Calculated properties

formula; space group; functional; refractive index in HSE06; birefringence in HSE06; observed
LiInTe2 (lithium indium ditelluride); #26; HSE06, on the structure from r2SCAN+rVV10, of the electrons alone, at long wavelengths; 2.489; 0.118; -
Al3GaLiP3S2; #36; HSE06, on the structure from r2SCANh, of the electrons alone, at long wavelengths; 2.434; 0.188; -
beta-manganese(IV) oxide; #136; HSE06, on the structure from r2SCAN+U, of the electrons alone, at long wavelengths; 2.915; 0.204; refractive index 2.4 (pyrolusite, at 589 nm)
Cr16O23; #5; HSE06, on the structure from r2SCAN+U, of the electrons alone, at long wavelengths; 2.572; 0.397; -
Ti3SnO8; C2/m; HSE06, on the structure from B3LYP, of the electrons alone, at long wavelengths; 1.979; 0.362; -
orthorhombic cadmium metatitanate; #62; HSE06, on the structure from r2SCANh, of the electrons alone, at long wavelengths; 2.386; 0.017; -
Ga3AlGeTe4; P1; HSE06, on the structure from r2SCANh, of the electrons alone, at long wavelengths; 3.055; 0.033; -
T2-Al2MgC2; -; HSE06, on the structure from r2SCANh, of the electrons alone, at long wavelengths; 2.667; 0.173; -